Calculated properties

According to SCAN+rVV10, monoclinic BaIn2Cl2Br2 (No. 12) has a conduction-band effective mass of 0.54 m0.